Simulation summary

compound	symmetry	case	method	remark	result
ordered Ge0.3125Si0.6875	Pm, #6	neutral Si vacancy (site 1 of 11), 32-atom simulation cell, Si-rich chemical potentials	PET-OMat-S (machine-learned potential)	-	formation energy 2.53 eV
TlAlPAs(11-20)	P3m1, #156	thickness t = 10.3 Å	HSE06	-	conduction band minimum below the vacuum level 4.10 eV
PdCd3	Pm-3m	-	vdW-DF-cx	doubtful	near-Fermi-level density of states (DOS, window half-width ≈ 0.2 eV) 0.299 states/eV per atom
Nb3S4	P63/m, #176	neutral C interstitial defect, 28-atom simulation cell, Nb-rich chemical potentials	GGA-PBE	-	formation energy 2.59 eV